First-principles data

formula & symmetry & system & functional & remark & total spin magnetic moment of the cell [μ_B] & largest local magnetic moment (spin contribution) [μ_B] \\
\hline
InGa2AlO6 & R3 & neutral In vacancy, 40-atom cell & DFT (r2SCAN) & - & 3 & 0.474 \\
Ga2SeS & R3m & Cl substituting for S (site 1 of 2), 1 in 8 & hybrid DFT (HSE06) & doubtful & 0.500 & 0.041 \\
monoclinic Te$_2$GeO$_6$ & P2$_1$/c, #14 & point defect F$_{\mathrm{O}}$ (site 1 of 3), 8.33% F-doped & LAK & - & 1 & 0.490 \\
PtTe$_2$ & - & point defect P$_{\mathrm{Te}}$ in a sheet, 4.17% P-doped & DFT (r2SCAN) & - & 1 & 0.198 \\